Computed values

Crystal  Symmetry  System  Functional  Binding energy of one added He atom [eV]  Volume that one added He atom takes up [Å³]  Change of the cell's net moment with one He atom added [μB]
tantalum niobium boride (TaNb2B4)  Immm  point defect He_i  PBEsol  -5.49  4.8  0.00